DFT (PBEsol) gives calcium platinum antimonide (Ca₂Pt₃Sb) in R3̄m an average DOS within approximately ±0.4 eV of the Fermi level of 0.438 states/eV per atom. r²SCAN+D3(BJ) gives bismuth diselenide (BiSe₂) in C2/m a volume per atom of 27.8 Å³ per atom. HSE06 hybrid DFT predicts that calcium platinum germanide (Ca₂Pt₂Ge) in Fdd2 has an average DOS within approximately ±0.4 eV of the Fermi level of 0.297 states/eV per atom. r²SCAN+rVV10 predicts that Hf3 Mn1 Sc3 Se1 Te1 in P6̄ (remark: doubtful) has a formation energy per atom of -0.68 eV atom⁻¹. HSE06 hybrid DFT predicts that neutral Mo_Ta in TaW₄Mo₃ intermetallic in Pmmm (32-atom cell, from the pure elements) (remark: doubtful: it includes the strain energy of another functional's geometry) has a defect formation enthalpy ΔH_f of 0.34 eV. DFT (PBEsol) gives a (100)-oriented film of WCo₃ intermetallic (about 8 Å thick ({0001} on the underlying hexagonal axes), with Ir for the outermost Co) an average DOS within approximately ±0.2 eV of the Fermi level of 0.859 states/eV per atom, a DOS spin polarization near E_F of 0.70 % and a largest local spin magnetic moment μ_spin of 0.822 μ_B. r2SCAN meta-GGA gives a neutral F interstitial in KMnCl3 in P21/m (30-atom cell) (remark: not the ground state) a net spin magnetic moment per cell of 29 μ_B and a largest local spin magnetic moment μ_spin of 4.453 μ_B. HSE06 hybrid DFT predicts that the (100) surface plane of WFe₂Ni intermetallic in I4̄m2 (7.2 Å film) has an average DOS within approximately ±0.2 eV of the Fermi level of 0.351 states/eV per atom, a DOS spin polarization near E_F of -30.63 % and a largest local spin magnetic moment μ_spin of 3.329 μ_B.